Calculated properties

We ran DD-PBE0 on HSE06 geometries on C(O)-F(O) in baddeleyite-type hafnium oxide (charge 0, spin 1/2, on the O site with 4 Hf at a mean 2.20 Å and the O site with 3 Hf at a mean 2.08 Å, about C1 symmetry, nucleus: Hf with 5 O at 2.02 to 2.27 Å, 1 C at 2.19 Å and 1 F at 2.34 Å, 2.19 Å from the atom with the most spin) (remark: this charge is never the stable one; the isotropic part lacks core polarization) and found that its isotropic hyperfine coupling constant of ¹⁷⁷Hf is 28.9 MHz and its dipolar ¹⁷⁷Hf hyperfine coupling constant T (A∥ = a_iso + 2T) is 5.02 MHz.